DFT results

Formula & Symmetry & System & Functional & Vacuum work function [eV] \\
\hline
Cu$_{3}$Bi$_{2}$ & P$\bar{3}$m1, #164 & atomically thin sheet, 1 layer & PBE+D3 & 4.3 \\
CoNi$_{2}$Al$_{3}$(0 1 0) surface & Cmmm, #65 & 6.1 Å film & PBE & 4.9 \\
V$_{2}$N (divanadium nitride) & I4$_{1}$/amd, #141 & (1 1 0)-oriented surface, 5.6 Å film & vdW-DF2 & 3.5 \\
TiCoSi(0 0 1) surface & Pnma, #62 & 10.4 Å film & PBE & 3.7 \\